DFT results

compound, symmetry, system, functional, result
aphthitalite (K1.5Na0.5SO4), -, electrons in the conduction band, r²SCAN with spin–orbit coupling, maximum power factor per unit relaxation time (PF/τ) at room temperature 3.0 ×10¹⁰ W/(m K² s); maximum power factor per unit relaxation time (PF/τ) at 600 K 8.3 ×10¹⁰ W/(m K² s); maximum power factor per unit relaxation time (PF/τ) at 900 K 15 ×10¹⁰ W/(m K² s)
tetragonal Ca4In2N, I41/amd, holes, HSE06 with spin–orbit coupling, thermopower at 900 K for a doping level of 1e+18 cm⁻³ 22 μV K⁻¹; thermopower at 900 K for a doping level of 1e+19 cm⁻³ 22 μV K⁻¹; thermopower at 900 K for a doping level of 1e+20 cm⁻³ 21 μV K⁻¹; thermopower at 900 K for a doping level of 1e+21 cm⁻³ 19 μV K⁻¹
hexagonal ScAlCO, P63mc, -, r²SCAN with spin–orbit coupling, "intrinsic charge-carrier density (ni, 900 K) 2.4e+16 per cm³"
monoclinic BaAgAuGeSe4, C2, calculated at 300 K, r²SCAN+rVV10, third-order force as a percentage of the second-order force for classical thermal displacements 22; % of heat-carrying phonon scattering from 4ph processes 25; wave-like tunneling share of κL in percent 17